Simulation summary

rhenium ditelluride (P-1), aluminum interstitial (Al(i))
functional: the study of a defect (r2SCAN+rVV10, against HSE06's band edges)
defect formation energy (DFE) with E_F at the center of the band gap, under defect-favoring growth conditions: 2.52 eV
ΔE_f of the interstitial (E_F at mid-gap, μ of the pure element): 1.58 eV